Simulation summary

- the reaction Ru(cymene)(chd)(g) + 5 CH3CH2OH(g) → Ru(s) + 5 CH3CHO(g) + 8 C2H4(g), chd: 1,3-cyclohexadiene, cymene: p-cymene: r²SCAN+rVV10//rev-vdW-DF2 (remark: this method missed its lab check, putting depositions too far uphill) electronic energy change of the reaction, ΔE 8.20 eV, ΔrG at 200 °C, pi = 1 bar for every gas 1.40 eV, ΔrG at 300 °C, pi = 1 bar for every gas 0.18 eV, ΔrG at 400 °C, pi = 1 bar for every gas -1.03 eV
- Co(CH₂CHCH₂)(CO)₃(g) + 3 H₂O₂(g) -> Co(s) + 3 CO₂(g) + 3 CO(g) + 11/2 H₂(g): rev-vdW-DF2 (remark: this method missed its lab check, putting depositions too far uphill) electronic energy change of the reaction, ΔE -5.17 eV, ΔrG at 200 °C, pi = 1 bar for every gas -10.75 eV, ΔrG at 300 °C, pi = 1 bar for every gas -11.66 eV, ΔrG at 400 °C, pi = 1 bar for every gas -12.58 eV